First-principles data

Task: estimate the ωB97X-D3(BJ) result for gaseous P(SiH3)2 (name: bis(silyl)phosphorus).
Answer: distance from the phosphorus centre to a ligand silicon atom 2.233 Å and angle Si-P-Si 91 degrees

Task: estimate the ωB97X-D3(BJ) result for gaseous P(SiH3)3⁺ (doublet, cation of: tris(silyl)phosphine).
Answer: distance from the phosphorus centre to a ligand silicon atom 2.267 Å and angle Si-P-Si 119 degrees

Task: estimate the ωB97X-D3(BJ) result for gaseous P(SiH3)3 (name: tris(silyl)phosphine).
Answer: distance from the phosphorus centre to a ligand silicon atom 2.231 Å and angle Si-P-Si 93 degrees

Q: What does PBE0-D3(BJ) give for gaseous P(SiH3)Cl2?
A: The r(P-Si) between the central atom and the ligand is 2.280 Å, the r(P-Cl) between the central atom and the ligand is 2.066 Å, the central P atomic charge from intrinsic atomic orbitals is 0.37 e and the net Bader charge on the P center is 0.53 e.